Computed values

hybrid DFT (HSE06) gives the complex formed by Si-site Ga and Si-site Ga in low quartz (SiO2) (charge -1, spin 1/2, about C1 symmetry, nucleus: Ga with 4 O at 1.77 to 1.92 Å, part of the defect, 1.92 Å from the atom with the most spin) (remark: the isotropic part lacks core polarization) an isotropic ⁶⁹Ga hyperfine coupling a of -67.6 MHz and an axial ⁶⁹Ga hyperfine coupling b (A∥ = a + 2b) of -1.41 MHz.

HSE06//r2SCAN+rVV10 gives the removal of one surface atom as NH3(g) on GaN(10-10) with one F atop each top-layer Ga and one H atop each top-layer N, after 6.1 HF/nm² uptake (lateral cell area of 0.99 nm²) (remark: not checked against measurements; a rebuilt layer, which a real surface needn't reach; an upper bound) a removal energy (at the easiest site found, with any ligands taken from the surface) of 1.28 eV.

DD-r2SCAN predicts that the complex formed by Pt at a substitutional site and Se at a substitutional site in Si (spin-polarized, total moment 1 μB at charge state +1 and 2 μB at charge state 0) (remark: the spin is unsure) has a mass-weighted displacement ΔQ between the charge states (+1/0) of 1.56 amu^½ Å and a largest displacement of an atom between the charge states (+1/0) of 0.09 Å.

r2SCAN on HSE06 geometries gives Hf on Al's site next to Mg on Al's site in alpha-Al2O3 [R-3c] (charge -1, spin 1/2, about C3 symmetry, nucleus: Hf with 6 O at 2.05 to 2.14 Å, part of the defect and with the most spin) (remark: hardly checked against measurements for such a metal; the orbital term is left out, and may be large; the isotropic part lacks core polarization) an isotropic ¹⁷⁷Hf hyperfine coupling a of 90.2 MHz and an axial ¹⁷⁷Hf hyperfine coupling b (A∥ = a + 2b) of 14.1 MHz.

r2SCAN+rVV10//rev-vdW-DF2 predicts that the reaction CuI* + Al* → AlI* + Cu* on Al-terminated θ-CuAl2(001) precovered with 15.7 Al per nm² (simulation cell of 1.46 nm² in the surface plane) (remark: this method puts whole depositions too far uphill; the surface itself rearranges; it may split as it lands; an adsorbed state may be short-lived) has a reaction energy (each species adsorbed separately) of -0.11 eV.

r2SCAN+rVV10 predicts that the band of the antisymmetric stretch of H bonded to Mo and Si (mixed with the symmetric stretch of H bonded to Mo and Si; one mode per cell) at the reacting site after the step SiH2Cl* → SiH2* + Cl* (earlier: SiH2Cl2 dissociates at its bond to Cl) on adsorbate-free Mo(110) (lateral cell size 1.1 nm²) (remark: the product may have lower forms) has a share of the named motion in the band of 62 %.

LAK on r2SCAN geometries predicts that an H atom (neighbours Zn at 1.70 Å (which has 3 O), Zn at 1.81 Å (3 O), In at 2.17 Å (5 O); nearest O at 2.57 and 2.86 Å) at an O vacancy holding one H (charge -1; as H on metal; the missing O was bonded to 2 In and 2 Zn; nearest metals Zn at 1.8 Å, Zn at 1.9 Å, In at 2.1 Å, In at 2.6 Å and Zn at 3.7 Å) in amorphous 3:1:1 indium-gallium-zinc oxide (remark: such values missed their lab check, which had only other elements; a learned potential made the glass; it may ionize in a larger cell; metals trap two of the electrons, and in HSE06 such forms are almost never as stable as charge +1) has a quadrupole coupling C_Q of ²H of 0.047 MHz and a field-gradient asymmetry η of 0.85.

ωB97M-V/SMD//B3LYP-D4 gives the second transition state in the aqueous cleavage of the Si-Ge bond of Si(OH)2-Ge on an edge of a ten-atom cage cut from silicon and capped with H, as on a (100) face, with Si elsewhere (a cluster model of SiGe) by HF2⁻ (3 further explicit waters, etchant at 1 mol/L, associative path; at this point: Si-Ge breaks) a Si-Ge Wiberg bond order (bond to the leaving group) of 0.28, an intrinsic atomic orbital charge on the central Si of 1.49 e and an intrinsic atomic orbital charge on the leaving Ge of -0.43 e.

r2SCAN+rVV10 on rev-vdW-DF2 geometries gives an ordered monolayer of the alcohol C10H5F17O (R-OH → RO* + ½ H2, R = 1H,1H,2H,2H-perfluorodecyl) on bare RuAl(110) (2.28 molecules per nm², 2 per cell) (remark: not checked against measurements; r2SCAN+rVV10's magnetism here may be an artefact) a reaction energy per molecule (from the uncoated surface and the gas, negative if favourable) of -1.83 eV and a work function of the uncoated surface of 4.82 eV.

ωB97M-V/SMD//B3LYP-D4 gives Ti–N bond cleavage in TiF3-NHTi(OH)3 (a cluster model of an oxidized titanium nitride surface) by OH⁻ in aqueous solution (with 3 extra water molecules treated explicitly, 1 mol L⁻¹ etchant, via hydrolysis) (remark: this method missed its lab check; the change with temperature is unreliable; rough, as its top isn't a saddle; the metal has fewer neighbors than in many solids, so may react far more easily than its film; the metal may hold too few waters; ωB97M-V's barriers on metals are below measured ones; forms with a further bridge, which can be much lower, were left out) a Gibbs energy barrier at 80 °C (largest rise from the reactants or any minimum reached first) of 26.7 kJ/mol and a log10 of the Eyring rate per bond in s⁻¹ (80 °C, 1 mol/L of etchant) of 8.9.

ωB97M-V//r2SCAN+rVV10 predicts that MoO2Cl2 adsorbed on zinc-blende ZnS(110), with one H2S for each top Zn, a third of them split into SH and H (coverage 0.82 per nm², intact) (remark: not checked against measurements) has an adsorption energy (negative if bound) of -0.88 eV.

r2SCAN+rVV10 gives the etch step (*Ge)2(*SiH)Ge• + CF3I(g) → (*Ge)2(*SiH)GeI + CF3(g) (the dangling bond taking I from CF3I) on Si0.5Ge0.5(100)-(2×1):H (one H per dimer atom) (periodic slab with a lateral area of 1.22 nm²) (remark: one random arrangement of the alloy) a change in the cell's outward dipole (after the step, with any gaseous product gone, from the surface before the step) of -0.19 e Å.

rev-vdW-DF2 predicts that Al(CH3)Cl2(ads) → Al(CH3)Cl(ads) + Cl(ads) on Al-terminated Ni2Al3(10-11) has a Al-Cl distance in the transition state (breaking bond) of 3.44 Å, a magnitude of the transition state's imaginary frequency (rigid slab) of 68 cm-1, a net Bader charge on the adsorbate in the transition state of -1.46 e and a zero-point correction to the forward barrier of -0.02 eV.

HSE06 on r2SCAN geometries gives an H atom (of a hydroxyl; nearest O at 0.996 and 1.64 Å; its O has In at 2.28 Å (which has 6 O), In at 2.29 Å (6 O), In at 2.45 Å (6 O)) at interstitial H (charge -1; as a hydroxyl; nearest metals In at 2.6 Å, In at 2.8 Å, In at 2.8 Å, In at 2.8 Å and In at 2.8 Å) in amorphous InZnO_x (In/Zn = 5/1) (remark: such values missed their lab check, which had only other elements; a learned potential made the glass; it may ionize in a larger cell; metals trap two of the electrons, and in HSE06 such forms are almost never as stable as charge +1; includes a lasting rearrangement of the glass) a quadrupole coupling C_Q of ²H of 0.202 MHz and a field-gradient asymmetry η of 0.02.

hybrid DFT (HSE06) predicts that N on C's site with added H near the interface of nitrided SiO2 on the polar faces of 4H-SiC (3.8 Å into 4H-SiC from interface 1, Si face (0001) of 4H-SiC against nitrided SiO2) (remark: one site in one model; its depth differs with its charge; not checked against measurements) has a binding energy (positive if bound) relative to interstitial H 4.9 Å into the 4H-SiC (Fermi level at the VBM of 4H-SiC) of 0.16 eV.

DD-r2SCAN predicts that the complex formed by O-site F and Y-site Zr in C-type Y2O3 (lowest-energy configuration for each charge state) (remark: the supercell may bias an open shell's anisotropy; not checked against measurements) has a lowest principal value of the elastic dipole (positive if it expands the crystal) (charge -1, Fermi level at the valence band top) of 0.4 eV, a middle principal value of the elastic dipole (positive if it expands the crystal) (charge -1, Fermi level at the valence band top) of 2.9 eV and a highest principal value of the elastic dipole (positive if it expands the crystal) (charge -1, Fermi level at the valence band top) of 7.1 eV.

optB88-vdW on rev-vdW-DF2 geometries gives an ordered monolayer of the alkyne C12H5F17 (R-C≡CH → RCC* + ½ H2, R = 1H,1H,2H,2H-perfluorodecyl) on bare Rh(111) substrate (molecules packed at 2.68 per nm², 1 to a cell) (remark: this kind of calculation missed its lab check; such changes were mostly too negative; noisy by about 0.05 eV) a change in work function on coating of -0.12 eV.

HSE06 (relaxed in HSE06) + transition-state theory with r2SCAN prefactors predicts that interstitial O in amorphous Ga-Zn oxide (Ga:Zn = 1:1) (mean over sites) (remark: a learned potential made the glass; not checked against measurements; a lower hop is often missed; leaves out hops that are too fast for the theory, which lowers the mean) has a log10 of the lowest-barrier hop's rate per second (charge -2, the spare oxide ion moves on, at 100 °C) of 0.9, a log10 of the lowest-barrier hop's rate per second (charge -2, the spare oxide ion moves on, at 250 °C) of 4.4 and a log10 of the lowest-barrier hop's rate per second (charge -2, the spare oxide ion moves on, at 400 °C) of 6.3.

r2SCAN on HSE06 geometries gives Pb on Hf's site in monoclinic HfO2 [P21/c] (charge -1, spin 1/2, about C1 symmetry, nucleus: O with 2 Hf at 1.99 to 2.08 Å and 1 Pb at 2.16 Å, 2.16 Å from the atom with the most spin) (remark: this charge is never the stable one; in a test radical the isotropic part was over 25% off the all-electron value) an isotropic ¹⁷O hyperfine coupling a of -61.5 MHz and an axial ¹⁷O hyperfine coupling b (A∥ = a + 2b) of -16.4 MHz.

r2SCAN-D4/SMD//B3LYP-D4 predicts that the aqueous oxidation of the Ge-Si bond of GeH(SiH3)2-SiH3 (a cluster model of SiGe) by H2O2 with NH3 (3 further explicit waters, etchant at 1 mol/L, its parts already together, multistep oxidation) (remark: this method missed its lab check; ωB97M-V's barriers for Ge and SiGe are far above those from measured etch rates) has a Gibbs energy barrier at 25 °C (largest rise from the reactants or any minimum reached first) of 56.4 kJ/mol and a log10 of the Eyring rate per bond in s⁻¹ (25 °C, 1 mol/L of preassociated etchant) of 2.9.

transition-state theory with Eckart tunneling on ωB97M-V//ωB97X-D3(BJ) predicts that the gas-phase ligand exchange Ga(CH3)3 + GeH4 → GaH(CH3)2 + GeH3CH3 (remark: not checked against measurements) has a log10 of the rate constant in cm³ molecule⁻¹ s⁻¹ (100 °C, high-pressure limit) of -33.4, a log10 of the rate constant in cm³ molecule⁻¹ s⁻¹ (200 °C, high-pressure limit) of -29.2, a log10 of the rate constant in cm³ molecule⁻¹ s⁻¹ (300 °C, high-pressure limit) of -26.5 and a log10 of the rate constant in cm³ molecule⁻¹ s⁻¹ (400 °C, high-pressure limit) of -24.5.

ωB97M-V//ωB97X-D3(BJ) predicts that the protolytic elimination of HI from Ti(OH)I3 + H2O to form Ti(OH)2I2 in the gas phase (remark: this method missed its lab check on transition metals' reaction enthalpies; a structure keeps a stray imaginary mode) has a reaction enthalpy at 298 K of -7.0 kJ/mol, a Gibbs energy of reaction at 100 °C and 1 bar of -6.5 kJ/mol, a Gibbs energy of reaction at 200 °C and 1 bar of -7.2 kJ/mol, a Gibbs energy of reaction at 300 °C and 1 bar of -8.2 kJ/mol and a Gibbs energy of reaction at 400 °C and 1 bar of -9.4 kJ/mol.

B3LYP-D4/C-PCM with 12 explicit outer waters predicts that aqueous [TiO(C2H4O2)(OH)2]²⁻ (square pyramidal, singlet, ligand bound by 2 alcohol O; ligand, in any protonation state: ethylene glycol) has a mean bond length from Ti to the ligand's alcohol O of 2.032 Å, a mean bond length from Ti to oxo of 1.721 Å, a mean bond length from Ti to hydroxide of 1.921 Å, a number of hydrogen bonds donated to the outer waters of 2 and a number of hydrogen bonds accepted from the outer waters of 9.

PBEsol on r2SCAN+rVV10 geometries gives perovskite BaZrO3:Bi,Li (1 Bi_Ba + 1 Li_Ba per 8 f.u.) (zero-stress geometry in P4mm, lowest-energy atomic arrangement found, axes chosen so that apc ≤ bpc ≤ cpc) (remark: not checked against measurements) a mean Born effective charge of Li along a of 1.18 e, a mean Born effective charge of Li along b of 1.18 e, a mean Born effective charge of Li along c of 0.99 e, a mean Born effective charge of Zr along a of 5.85 e, a mean Born effective charge of Zr along b of 5.85 e and a mean Born effective charge of Zr along c of 6.04 e.